Compound & System & Method & Remark & Result \\
\hline
AlN (aluminum nitride) & nitrogen–hafnium complex (N_i–Hf_Al), charge 0, atom: Hf with 6 N at 2.03 to 2.86 Å, part of the defect & PBEsol ΔSCF on r²SCAN geometries & such values missed their lab check, which had only other elements; the frozen core may make Hf's shifts 10 to 20% too large & ΔEB(Hf 4f) relative to Hf_Al (q = +1) -1.12 eV \\
monoclinic HfO2(001) on amorphous SiO2 & Hf atom (bonded to 5 O at 1.95 to 2.12 Å; 2.1 Å from the defect's centre; 1.7 Å into the monoclinic HfO2 from the interface) at an O vacancy (charge +2; 3.5 Å into the monoclinic HfO2 from the interface) in a stack & PBEsol ΔSCF on HSE06 geometries & atoms' shifts narrowly missed their lab check; one small model of the interface; atoms move off their sites; the defect has rebonded away from its first site; the frozen core made Hf's shifts 21% too large in test molecules & Hf 4f chemical shift relative to the same atom in the absence of the defect 1.32 eV; initial-state term of ΔEB(Hf 4f) relative to the same atom in the defect-free model 1.41 eV; contribution of final-state screening to the hafnium 4f XPS shift compared with the same atom without the defect -0.09 eV \\